Simulation summary

amorphous SiO2 film surface with an areal OH density of 4.1/nm², H2O adsorbed on a full inhibitor layer of HCOOH (bound by HCOOH + OH* → CHO2* + H2O; 4.1 per nm²), 1.45 nm² supercell; transition-state theory on HSE06-D3(BJ)//r2SCAN+rVV10 (remark: r2SCAN+rVV10 missed its lab check on layers' densities and losses; one patch of a glass that a learned potential made; the reference surface relaxed to a lower form; the slab has a lower form); Arrhenius E_des for intact molecular desorption at 250 °C 0.43 eV; log10 of the rate coefficient for molecular desorption in s⁻¹ at 150 °C 9.8; log10 of the rate coefficient for molecular desorption in s⁻¹ at 250 °C 10.8; log10 of the rate coefficient for molecular desorption in s⁻¹ at 350 °C 11.4; log10 of the rate coefficient for molecular desorption in s⁻¹ at 450 °C 11.9